Simulation summary

Al2ZnB6 (space group P6/mmm, no. 191), P6/mmm configuration, 50% heteroatomic pairs by DFT (PBEsol) -> near-Fermi-level density of states (DOS, window half-width ≈ 0.4 eV) 0.113 states/eV per atom